{"formula": "L10 NiMn (110) surface", "case": "film thickness 10.2 Å", "xc": "DFT-LDA", "density of states within about 0.2 eV of the Fermi level [states/eV per atom]": 0.658, "spin polarisation near the Fermi level [%]": -37.92, "largest spin moment on one atom [μB]": 4.048}
{"formula": "ZrCuInBi", "sg": "P4/nmm, tetragonal", "xc": "optB88-vdW", "density of states within about 0.2 eV of the Fermi level [states/eV per atom]": 0.448}
{"formula": "ordered Hf₀.₅Zr₀.₅N", "sg": "Pmmn, orthorhombic", "xc": "r2SCAN meta-GGA", "density of states within about 0.2 eV of the Fermi level [states/eV per atom]": 0.250}
{"formula": "CuZnSSe (112̄0) surface", "sg": "P3m1, trigonal", "case": "film thickness 5.7 Å", "xc": "DFT (PBE)", "density of states within about 0.2 eV of the Fermi level [states/eV per atom]": 0.813}